Ca6RuO8 (space group I4/mmm), neutral H interstitial, 30-atom cell, from the pure elements
functional: DFT (PBEsol)
energy of formation: 0.35 eV

Y4AsP2 (space group P2_1/m, No. 11), neutral P antisite on the As site, 28-atom cell, from the pure elements
functional: rev-vdW-DF2
remark: doubtful: it includes the strain energy of another functional's geometry
energy of formation: 0.01 eV

HfCoSi (space group Pnma), neutral Si interstitial, 24-atom cell, from the pure elements
functional: hybrid DFT (HSE06)
remark: doubtful: it includes the strain energy of another functional's geometry
energy of formation: 2.42 eV

indium gallium aluminum phosphide In2Ga5AlP8 (space group P3m1, No. 156), neutral missing Ga atom (site 4 of 5), 48-atom cell, from the pure elements
functional: PET-OMat-S (machine-learned potential)
energy of formation: 4.12 eV